Calculated properties

compound, symmetry, theory, formation energy [eV per atom]
TaTiW3, I4mm, SevenNet-l3i5 (machine-learned potential), -0.15
orthorhombic Ca6SiGeO2, Imm2, DFT-LDA, -1.77
BeZnS2, I-42d, mBEEF, -1.03
trigonal BaCaMg2In2, P-3m1, PET-OMat-S (machine-learned potential), -0.34